Calculated properties

PBEsol predicts that ZrO2: monoclinic ZrO2 with 1 N, 1 Ti and 1 H added, and 1 Zr removed, in charge state −2, structure d59e8c has a relative energy (starting structure = 0) of -2.44 eV.
r²SCAN predicts that the (112) surface of LaPt2Sn2 (P4/nmm) has a specific surface energy of 0.97 J m-2.